Computed values

Q: What does r2SCAN give for Lu at the Ba position in B8 barium oxide (Lu doping level: 4.17%) (remark: doubtful)?
A: The net spin moment of the cell is 0.000 μB and the largest spin moment on one atom is 0.000 μB.